Q: What does PBEsol+D3(BJ) give for ordered In0.5Ga0.5Sb0.75P0.25 [R3m] ((0001)-plane biaxial strain: +1%)?
A: The total DOS at the Fermi energy is 0.109 states/eV per atom.

Q: What does GGA-PBE give for Ba2CuTe3 [P-6] (at 6 GPa) (remark: doubtful)?
A: The total DOS at the Fermi energy is 0.299 states/eV per atom.

Q: What does optB86b-vdW give for zinc silicon nitride [P-6m2]?
A: The total DOS at the Fermi energy is 0.270 states/eV per atom and the mean carrier speed at the Fermi energy is 5.136 10⁵ m/s.

Q: What does LDA+SOC give for tungsten carbide [P63mc]?
A: The total DOS at the Fermi energy is 0.382 states/eV per atom.